Task: estimate the DFT-r2SCAN result for NbLa3O4S3 (Pna21).
Answer: average electron effective mass 16.00 m0

Q: What does r2SCAN+rVV10 give for Tb2PmRb3Se6 (C2/m)?
A: The average electron effective mass is 0.52 m0.